First-principles data

Calculations on the reaction O-H* + HfI4 → O-HfI3* + HI at a full inhibitor layer of butylphosphonic acid (bound by BuPO3H2 + OH* → PC4H10O3* + H2O; 3.3 per nm²) on amorphous HfO2 with 6.7 OH per nm² (1.19 nm² cell) with ωB97M-V//r2SCAN+rVV10 (remark: not checked against measurements; from a constrained structure, not a true saddle; one patch of a glass that a learned potential made; the true top may be higher) yield a saddle-point energy relative to the isolated reactants of 0.34 eV, an activation energy E_a referenced to the adsorbed state of 1.08 eV and a shift of the transition-state energy by the inhibitor, inhibited less uninhibited surface, each at its best site of 2.60 eV.